First-principles data

PET-MAD-S 1.6 (machine-learned potential) gives monoclinic Rb2NbBr2I4 (space group C2/m, monoclinic) a bulk modulus of 12 GPa.
DFT (PBEsol) gives ZrPd2Al5 (space group I4/mmm) a bulk modulus of 129 GPa.
MACE-MPA-0 (machine-learned potential) gives triclinic CoNiAl12 (space group P-1, triclinic) a bulk modulus of 92 GPa.
hybrid DFT (HSE06) predicts that tetragonal ZnAlGaSiAs4 (space group I-4, tetragonal) has a bulk modulus of 75 GPa.
SevenNet-l3i5 (machine-learned potential) predicts that orthorhombic FeCoPt2O6 (space group Cmmm, orthorhombic) has a bulk modulus of 199 GPa.
DFT (PBEsol) predicts that MgPd2Zn (space group P4/mmm) has a bulk modulus of 130 GPa.
PET-MAD-S 1.6 (machine-learned potential) predicts that FrLiZnSe2 (space group I-4m2) has a bulk modulus of 26 GPa.
PET-OMat-S (machine-learned potential) predicts that orthorhombic Ca2SnTe3 (space group Immm, orthorhombic) has a bulk modulus of 38 GPa.
MACE-MPA-0 (machine-learned potential) gives orthorhombic B8N3P4As (space group Pmm2, orthorhombic) a bulk modulus of 196 GPa.
EAM (force field) gives cubic Ti2CoCu (space group Fm-3m, cubic) a bulk modulus of 122 GPa.
DFT (r2SCAN) predicts that trigonal GdLa2O3 (space group P-3m1, trigonal) has a bulk modulus of 134 GPa.
DFT (PBEsol) predicts that tetragonal Ca5Au4Ge (space group P4/mmm, tetragonal) has a bulk modulus of 56 GPa.
DFT (r2SCAN) predicts that orthorhombic CsRbAuP (space group Ama2, orthorhombic) has a bulk modulus of 20 GPa.
DFT (PBEsol) gives ZnCuS2 (space group P-4m2) a bulk modulus of 86 GPa.
MACE-MPA-0 (machine-learned potential) gives monoclinic HfTi3MoIr3 (space group C2/c, monoclinic) a bulk modulus of 201 GPa.
PET-MAD-S 1.6 (machine-learned potential) gives orthorhombic Ga3As2N (space group Cmc21, orthorhombic) a bulk modulus of 91 GPa.